crystal  space group  case  functional  remark  result
Mo2N  I41/amd  dissolved Ru, rich limits set by the pure elements or spontaneous vacancies, ignoring other compounds  optB86b-vdW on r2SCAN geometries  the same calculation in r2SCAN missed its lab check; the host's order may not be its lowest; the perfect host can distort, which makes this less sure; may not be converged with the cell's size; this route is in doubt  equilibrium activation energy for diffusion by the Mo vacancy mechanism, relative to its most stable site (Mo-rich limit) 2.51 eV; equilibrium activation energy for diffusion by the Mo vacancy mechanism, relative to its most stable site (N-rich limit) 2.26 eV
hexagonal MoC (molybdenum carbide)  No. 187  solute Al atoms, rich limits from the elemental reference phases or the onset of spontaneous vacancy formation, neglecting secondary compound phases  RPBE on r2SCAN geometries  the same calculation in r2SCAN missed its lab check  equilibrium activation energy for diffusion by the Mo vacancy mechanism, relative to its most stable site (Mo-rich limit) 7.69 eV; equilibrium activation energy for diffusion by the Mo vacancy mechanism, relative to its most stable site (C-rich limit) 7.32 eV
MoSi2  I4/mmm  dissolved Ta, rich limits set by the pure elements or spontaneous vacancies, ignoring other compounds  PBEsol on r2SCAN geometries  the same calculation in r2SCAN missed its lab check; may not be converged with the cell's size; this route is in doubt  equilibrium activation energy for diffusion by the Mo vacancy mechanism, relative to its most stable site (Mo-rich limit) 10.05 eV; equilibrium activation energy for diffusion by the Mo vacancy mechanism, relative to its most stable site (Si-rich limit) 8.25 eV
orthorhombic MoN (molybdenum nitride)  No. 62  solute W atoms, rich limits from the elemental reference phases or the onset of spontaneous vacancy formation, neglecting secondary compound phases  optB86b-vdW on r2SCAN geometries  the same calculation in r2SCAN missed its lab check; the perfect host can distort, which makes this less sure; this route is in doubt  equilibrium activation energy for diffusion by the Mo vacancy mechanism, relative to its most stable site (Mo-rich limit) 3.90 eV; equilibrium activation energy for diffusion by the Mo vacancy mechanism, relative to its most stable site (N-rich limit) 2.82 eV
orthorhombic Mo2C (molybdenum carbide)  No. 60  solute Al atoms, rich limits from the elemental reference phases or the onset of spontaneous vacancy formation, neglecting secondary compound phases  r2SCAN  this method missed its lab check  equilibrium activation energy for diffusion by the Mo vacancy mechanism, relative to its most stable site (Mo-rich limit) 5.05 eV; equilibrium activation energy for diffusion by the Mo vacancy mechanism, relative to its most stable site (C-rich limit) 4.79 eV